Computed values

| Crystal | Symmetry | System | Functional | Proportion of the equilibrium crystal habit covered by {001} faces [%] |
|---|---|---|---|---|
| CdZnS2 | P-4m2 | - | r²SCAN+rVV10 | 0.7 |
| ordered InSb0.5As0.5 | P-4m2, tetragonal | face: (0 0 1) | r2SCAN | 0.0 |
| chalcopyrite CuInSe2 | I-42d | - | r²SCAN+rVV10 | 0.1 |
| chalcopyrite silver gallium telluride | - | face: (0 0 1) | r2SCAN | 0.0 |